Computed values

Compound	Space group	Theory	Remark	Result	lab value
cotunnite hafnium oxide	Pnma	HSE06	-	calculated band-gap energy 4.98 eV	HfO2 (monoclinic, P21/c): band gap 5.8 eV
HfZr5In6	Immm	r2SCAN	-	reflectance (λ = 450 nm) 45 %; reflectance (λ = 550 nm) 45 %; reflectance (λ = 633 nm) 49 %; reflectance (λ = 650 nm) 49 %	-
GdCrOSe2	C2/m	HSE06	-	calculated band-gap energy 0.31 eV	-
CuTi4N2S	P-6m2	r2SCAN	-	unscreened free-carrier plasma energy ħω_p 3.28 eV; minimum unscreened plasma energy over polarizations 2.62 eV; lowest volume plasmon energy E_p 16.05 eV; quasi-static Q_LSPR (−ε_1/ε_2) at 633 nm 0.08; absorptance averaged over the solar spectrum in the opaque limit 41 %; T_vis of a 10 nm film 25 %	-
MgCu4Al	F-43m	r2SCAN	-	avg. Bader vol. (Mg) 5.7 Å³; avg. Bader vol. (Cu) 15.1 Å³; avg. Bader vol. (Al) 14.1 Å³	-
BiAlCl6	P21/c	r2SCAN+rVV10	-	Al quadrupolar coupling constant C_Q (absolute value) 2.83 MHz; highest nuclear quadrupole resonance frequency of aluminum 0.812 MHz	-
CsMgUBr6	P-31c	r2SCAN+U	-	minimum Mg–Br interatomic distance 2.70 Å; minimum U–Br interatomic distance 2.93 Å; minimum Cs–Br interatomic distance 3.65 Å	-
PbBiO(AsO4)	C2/m	r2SCAN	-	ρ 7.87 g/cm³	-
Ba5In	C2/m	r2SCAN	metallic, and in good metals electrons carry most of the heat	B/G 1.37; speed of sound (longitudinal) 2.24 km s⁻¹; speed of sound (transverse waves) 1.36 km s⁻¹; average acoustic velocity 1.50 km s⁻¹; Θ_D 116 K; minimum lattice thermal conductivity 0.19 W/mK	-
Zr2V3Mo	R-3m	r2SCAN	metallic, and in good metals electrons carry most of the heat	B/G 3.99; speed of sound (longitudinal) 5.16 km s⁻¹; speed of sound (transverse waves) 2.24 km s⁻¹; average acoustic velocity 2.53 km s⁻¹; Θ_D 292 K; minimum lattice thermal conductivity 0.81 W/mK	-
MgCrSi2O6	P21/c	r2SCAN+U	-	largest local spin moment inside an integration sphere 3.14 μ_B; relative energy of the lowest-lying non-altermagnetic spin structure (lowest altermagnet taken as zero) -1.0 meV per magnetic atom	-
LiAg2NbSe4	P-42m	r2SCAN+rVV10	-	G 8.1 GPa; Young's modulus E 21.3 GPa; ν 0.31; ρ 4.57 g/cm³; modulus of hydrostatic compression 17.8 GPa; universal anisotropy 3.9	-